At the rev-vdW-DF2 level, Bi2Ge2Te5 in R3m, No. 160 (+2.25% biaxial strain parallel to (0001), zero out-of-plane strain) shows an average nearest-neighbor distance ⟨dNN⟩ of 3.008 Å, a minimum distance from Ge to its nearest neighbors of 2.870 Å and a longest Ge–neighbour distance in the first coordination sphere of 2.878 Å. At the DFT (PBEsol) level, zinc-blende GaP in F-43m shows a hole effective mass (harmonic mean over directions) of 0.207 mₑ. In experiments on GaP (F-43m), the hole mass is 0.6 m_e (cubic). According to DFT (PBEsol), VRuSi (vanadium ruthenium silicide) in F-43m, No. 216 (lattice parameters set to VNiSi values) has a lowest zone-center optical phonon frequency (negative if imaginary) of 281.0 cm⁻¹. According to HSE06@PBE, GeO12Si4Sn in C2, No. 5 (under biaxial strain of -1% in the (001) plane) has a computed lowest direct band-gap energy E_dir of 5.561 eV.